DFT results

formula & space group & system & method & result \\
\hline
CsRbAu2O4 & Amm2 & at 1 GPa & HSE & longest distance from Cs to its first shell of neighbours 3.064 Å; change in volume -4.736 % \\
orthorhombic CsPbBr3 & - & +0.8% uniaxial strain along [010] & r²SCAN & longest distance from Cs to its first shell of neighbours 3.906 Å; mean transverse strain -0.281 % \\
Cs3CuF6 & P-1 & at 4 GPa & HSE & longest distance from Cs to its first shell of neighbours 3.282 Å; change in volume -9.312 % \\
Cs3RbLi2P2 & Pm & -3% uniaxial strain along [100] & r²SCAN & longest distance from Cs to its first shell of neighbours 4.654 Å; mean transverse strain 1.223 % \\
Cs2PtCl2Br2 & Pmm2 & -2% biaxial strain in the (001) plane & r²SCAN & longest distance from Cs to its first shell of neighbours 3.691 Å; strain normal to the (001) plane 1.481 % \\
Cs2H2FCl3 & Fmm2 & +1.2% uniaxial strain along [100] & r²SCAN & longest distance from Cs to its first shell of neighbours 3.551 Å; mean transverse strain -0.325 % \\
Cs3RbBr4 & Cmmm & +2% uniaxial strain along [001] & r²SCAN & longest distance from Cs to its first shell of neighbours 3.693 Å; mean transverse strain -0.733 % \\
Cs2SiS3 & C2/m & -1.5% uniaxial strain along [010] & r²SCAN & longest distance from Cs to its first shell of neighbours 3.925 Å; mean transverse strain 0.298 % \\
CsK4H5 & C2/m & -1.5% biaxial strain in the (001) plane & r²SCAN & longest distance from Cs to its first shell of neighbours 3.050 Å; strain normal to the (001) plane 0.809 % \\
Cs3H2F & Immm & -0.75% biaxial strain in the (001) plane & r²SCAN & longest distance from Cs to its first shell of neighbours 3.189 Å; strain normal to the (001) plane 0.558 % \\
CsInBr3 & Imm2 & -1.5% biaxial strain in the (001) plane & r²SCAN & longest distance from Cs to its first shell of neighbours 3.874 Å; strain normal to the (001) plane 0.773 % \\
Cs2SrPb2Se4 & C2/m & -0.5% biaxial strain in the (001) plane & r²SCAN & longest distance from Cs to its first shell of neighbours 4.531 Å; strain normal to the (001) plane 0.368 % \\